DFT results

[r2SCAN+rVV10] BeThN2 [I-42d]: electron effective mass = 0.85 m_0